Computed values

With r2SCAN, we obtain for RuV2Ge (space group #40) a nearest-neighbour V–V distance of 2.34 Å, a NN V–Ru separation of 2.36 Å and a NN Ru–Ge separation of 2.61 Å. Calculations on AcTl2KBr6 (space group #14) with r2SCAN+rVV10 yield a NN Ac–Br separation of 3.03 Å, a NN K–Br separation of 3.19 Å and a NN Tl–Br separation of 3.22 Å.